Calculated properties

Q: What does r²SCAN give for In3P2As [Imm2]?
A: The V/N is 27 Å³/atom.

Task: estimate the GGA-PBEsol result for TlMgInCl6 [P312].
Answer: V/N 29 Å³/atom

Task: estimate the AM05 result for Sc2MgZn [P4/mmm].
Answer: V/N 21 Å³/atom

Q: What does GGA-PBEsol give for Ba2CdIn [Immm]?
A: The V/N is 36 Å³/atom.